Formula & Symmetry & System & Theory & Remark & Result \\
\hline
monoclinic zirconia & P2$_1$/c & molybdenum interstitial (Mo$_\text{i}$) & r²SCAN with HSE06 band edges & a lower state may be missing; an unsure finite-size correction; such peaks were too low in GaN & emission peak energy for radiative hole capture in charge state +2 1.86 eV \\
amorphous Ga-Zn oxide (Ga:Zn = 5:1) & - & Zn atom (bonded to 5 O; 3.56 Å from the defect) at an O vacancy (charge 0; the missing O was bonded to 2 Ga and 2 Zn; nearest metals Ga at 1.5 Å, Ga at 1.7 Å, Zn at 2.5 Å, Zn at 2.6 Å and Ga at 3.3 Å) & LAK on r²SCAN geometries & such values missed their lab check; a learned potential made the glass & C_Q(⁶⁷Zn) 23.8 MHz \\
loss of Br⁻ from gaseous CuClBr⁻ to give CuCl & - & - & ωB97M-V//ωB97X-D3(BJ) & not checked against measurements; the double hybrid and the other functionals disagree & energy change on dissociation at 0 K 2.96 eV \\
4H-SiC (P63mc) doped with antimony to 1.0×10²¹ cm⁻³ (2.08% of the carbon sites) & - & dopants: neutral and periodic, site: hexagonal, neighbors: 4 Si, lattice: undoped r2SCAN, site symmetry: 3m, SOC: off & HSE06 on r²SCAN geometries & this method missed its lab check; another form is close in energy, and other methods may prefer it & optical effective mass along the c axis (undoped host, rigid bands, same electron concentration) 0.616 m_e; basal-plane (⊥ c) electron conductivity mass of the pristine host under equivalent rigid-band n-type doping 0.364 m_e \\